At the r2SCAN level, W2MoS9 (Cmmm) (at 0.5 GPa) shows a longest Mo bond length in the first coordination shell of 2.344 Å and a ΔV/V of -0.653 %.
According to PBE, WMoO6 (Amm2) (+3% uniaxial strain along [010]) has a longest Mo bond length in the first coordination shell of 1.897 Å and an average transverse strain of -0.816 %.
According to PBE, orthorhombic HfMoTiN₃ (Imm2) (biaxially strained by +1% in the (001) plane) has a longest Mo bond length in the first coordination shell of 2.317 Å and a lattice strain perpendicular to the (001) planes of -0.916 %.
At the PBE+D3(BJ) level, monoclinic W₂MoReSe₈ (Pm) (+2.4% axial strain in the [100] direction) shows a longest Mo bond length in the first coordination shell of 2.858 Å and an average transverse strain of -0.633 %.